Computed values

K2CuAs (Cmcm), -2.25% biaxial strain in the (001) plane
functional: PBE0
computed Eg: 2.50 eV

ordered Mg0.25Cd0.25Zn0.5Te (P3m1)
functional: HSE06@PBE
computed Eg: 1.77 eV

W3ReS7Te (P3m1)
functional: r2SCAN+rVV10
computed Eg: 0.00 eV

lead scandium selenide Pb2Sc2Se5 (P3m1), P3m1 order with 29% unlike pairs
functional: rev-vdW-DF2
computed Eg: 0.00 eV